First-principles data

tetragonal Mg$_{3}$Ge$_{2}$(101) surface [P4$_{3}$2$_{1}$2], 9.9 Å thick layer | rMS-RPBEl | density of states within about 0.2 eV of the Fermi level 0.233 states/eV per atom
tetragonal Ta$_{2}$V$_{2}$GeSi [P4mm], Nb substitutional on Ta (Nb$_{Ta}$) (next to 4 Ge and 1 Si), 1 out of 8 | TPSS | density of states within about 0.4 eV of the Fermi level 0.555 states/eV per atom